| compound | symmetry | case | functional | remark | result |
|---|---|---|---|---|---|
| ScV₄Ru₅ | P4/mmm | - | GAM | - | electronic density of states near the Fermi level (within about 0.2 eV) 1.216 states/eV per atom |
| Mg₃Y₃IrZn₂ | P6̄2m | (101̄0) surface, 18.5 Å thick film | optB88-vdW | - | electronic density of states near the Fermi level (within about 0.2 eV) 1.114 states/eV per atom |
| Ag₂Al | C2/c | (001) surface, 11.5 Å thick film | r2SCAN+rVV10 | - | electronic density of states near the Fermi level (within about 0.2 eV) 0.279 states/eV per atom |
| Ta2VSi2 | P4/mbm | (100) surface, 9.7 Å film | N12 | - | electronic density of states near the Fermi level (within about 0.2 eV) 0.771 states/eV per atom |
| Li₂PtAl | F4̄3m | (110) surface, 10.6 Å thick film | HSE12s | - | electronic density of states near the Fermi level (within about 0.2 eV) 0.299 states/eV per atom |
| Hf₃CoGe₂ | Pnma | (100) surface, 15.8 Å thick film | r2SCAN+rVV10 | - | electronic density of states near the Fermi level (within about 0.2 eV) 0.630 states/eV per atom |
| TiPtAu | I4mm | - | DFT (r2SCAN) | - | electronic density of states near the Fermi level (within about 0.2 eV) 0.431 states/eV per atom; mean magnitude of the group velocity on the Fermi surface 4.384 10⁵ m/s |
| PtAl₄Si | R3̄m | (101̄0) surface, 4.9 Å thick film | N12 | - | electronic density of states near the Fermi level (within about 0.2 eV) 0.217 states/eV per atom |
| Y5PtS4 | I4/mmm | (100) surface, 3.9 Å film | r2SCAN+SOC | - | electronic density of states near the Fermi level (within about 0.2 eV) 1.142 states/eV per atom |
| TiSTe | R3̄m | sheet, number of layers: 2 | rVV10 | - | electronic density of states near the Fermi level (within about 0.2 eV) 0.615 states/eV per atom |
| Au3In3BiSb2 | P3m1 | - | DFT-PBEsol | doubtful | electronic density of states near the Fermi level (within about 0.2 eV) 0.437 states/eV per atom |
| ZrTiPt₂Si₂ | Pmc2₁ | (010) surface, 7.4 Å thick film | LDA (VWN) | - | electronic density of states near the Fermi level (within about 0.2 eV) 0.860 states/eV per atom |
| Sr2CaGa2Ge2 | Immm | (010) surface, 6.9 Å film | r2SCAN+SOC | doubtful | electronic density of states near the Fermi level (within about 0.2 eV) 0.571 states/eV per atom |
| Hf₂Zn₂Ga | Cmmm | (110) surface, 8.0 Å thick film | DFT (LDA) | - | electronic density of states near the Fermi level (within about 0.2 eV) 0.869 states/eV per atom |
| Y₂ScAu₂ | P4/mbm | (100) surface, 11.9 Å thick film | BLYP | - | electronic density of states near the Fermi level (within about 0.2 eV) 1.125 states/eV per atom |
| LaRhGe | C2/m | (110) surface, 8.2 Å thick film | r2SCAN+SOC | - | electronic density of states near the Fermi level (within about 0.2 eV) 0.809 states/eV per atom |